First-principles data

Task: estimate the PBEsol at r2SCAN's lattice result for Si on Hf's site next to interstitial Cu in monoclinic HfO2 (P21/c) (charge +1, C1 symmetry) (remark: the structure may be metastable in r2SCAN).
Answer: shortest Si–O bond length at the defect 1.679 angstrom

Task: estimate the r2SCAN+rVV10 result for a Si atom (in C4H12NOSi; bonded to O, N and C, and to O of the surface) of the adsorbed product of the step O-SiMe2(NMe2)* + N2O → O-SiMe(NMe2)(OMe)* + N2 (earlier: SiMe2(NMe2)2 binds at O-H and loses NMe2 as HNMe2) on SiO₂(101) (α-cristobalite, single SiOH: 4.9 nm⁻²) (areal coverage of 0.61 per square nanometer) (remark: the product may have lower forms).
Answer: internuclear distance of the silicon-oxygen bond 1.65 angstrom, internuclear distance of the silicon-nitrogen bond 1.73 angstrom, internuclear distance of the silicon-carbon bond 1.85 angstrom, interatomic distance of the Si-O bond (adsorbate to substrate) 1.63 angstrom and height above the topmost non-hydrogen atom of the adsorbate-free surface 1.5 angstrom

Q: What does r2SCAN+rVV10 give for a Si atom (bonded to O and 3 C) of intact adsorbed SiMe3(OMe) on p(2×2) asymmetric-dimer reconstruction of clean Si(100) (areal coverage of 0.85 per square nanometer) (remark: at best metastable, as a reacted form is lower)?
A: The internuclear distance of the silicon-oxygen bond is 1.76 angstrom, the d_min(Si–C) is 1.85 angstrom, the Si-C bond length (max) is 1.86 angstrom and the height above the topmost non-hydrogen atom of the adsorbate-free surface is 2.9 angstrom.